Computed values

formula  space group  theory  remark  result
CuRu2SiTb2  #12  DFT (r2SCAN)  4f moments left out; the magnetic order is undecided  magnetic moment 0.07 μ_B/atom
InLuPt4Sc2  #160  DFT (r2SCAN)  -  G 31 GPa; Young's modulus 86 GPa
Ag5BeF4  #85  DFT (r2SCAN)  -  E_f -1.46 eV per atom
Be2Co4Si5Ti4  #139  DFT (r2SCAN)  -  density ρ 5.32 g/cm^3; energy above the lowest-energy combination of other phases 17 meV atom⁻¹; cohesive energy Ec 5.22 eV per atom; total DOS at the Fermi energy 0.60 per eV per atom
Cu2O4Zn  #227  r2SCAN+rVV10  -  density ρ 6.08 g/cm^3; energy above the lowest-energy combination of other phases -24 meV atom⁻¹; cohesive energy Ec 4.03 eV per atom
AlCdGaS4  #82  HSEsol  -  computed bandgap energy 3.55 eV
BC5La  #20  DFT (r2SCAN)  -  V/N 11.6 Å³/atom
Cu3Li5O10  #12  DFT (PBE)  -  magnetic moment 0.11 μ_B/atom